Q: What does DD-RSH-CAM give for interstitial F in MgO [Fm-3m] (remark: the guest may have taken a host atom's site)?
A: The distance from the F atom to its nearest neighbour, Mg (charge +1) is 2.09 Å.

Task: estimate the DD-RSH-CAM result for a F substitutional on O in Al$_2$MgO$_4$ spinel (remark: this charge state isn't settled).
Answer: distance from the F atom to its nearest neighbour, Mg (charge +1) 1.98 Å, displacement of the F atom from the lattice site (charge +1) 0.12 Å, distance from the F atom to its nearest neighbour, Mg (charge -1) 1.88 Å and displacement of the F atom from the lattice site (charge -1) 1.26 Å